DFT results

Calculations on L12 MnPt3 with r²SCAN, from the Fermi surface yield an average unscreened plasma frequency of 6.06 eV.
With r²SCAN, we obtain for trigonal Cs2Sb2B2O7 (P-3m1) a r2SCAN electronic dielectric constant of 3.61.